Calculated properties

r2SCAN+rVV10 predicts that InP (uniaxially strained by +2% along [111]) has a hole mass (harmonic mean over directions) of 0.164 m_e. Experimentally, unstrained InP (F-43m) has a hole mass of 0.56 m_e (300 K).
rev-vdW-DF2 gives trigonal GeBi₃SbTe₇ (P3m1, #156) (P = 1 GPa) a computed band gap of 0.3 eV.
PET-OMat-S (machine-learned potential) predicts that orthorhombic SnIn₃Cu₂Au₂ (Pmm2, #25) (ε_biax = +1% in the (010) plane) has a volume of 20 Å³ per atom.
DFT (PBEsol) predicts that tetragonal Hf₂SrBaO₆ (P4/mmm, #123) (uniaxially strained by -2.4% along [110]) has a volume of 14 Å³ per atom.